{"formula": "CdZnSb₄", "sg": "F222", "xc": "r2SCAN+rVV10", "volume [Å³ per atom]": 29.2}
{"formula": "K₅V₁₀O₂₇F", "sg": "Pm", "xc": "DD-RSH-CAM", "calculated band gap [eV]": 5.19}
{"formula": "Ba₃SrSc₂Ta₂O₁₂(211) surface", "sg": "Pn3̄m", "xc": "r²SCAN", "surface energy [J/m²]": 1.55}
{"formula": "BaTcO3", "sg": "Pm-3m", "xc": "r²SCAN", "largest atomic moment [μB]": 1.50, "magnetisation [T]": 0.00, "lead of parallel spins over the best other order [meV per magnetic atom]": -412.8}